ordered AgZn2Al0.5Ga0.5O4 (Amm2) by PBEsol (remark: doubtful: it relaxed to a cell whose proportions differ from the given one's by over 8%) → energy of mixing from AgZn2AlO4 and AgZn2GaO4 in the I-42m structure 0.757 meV/atom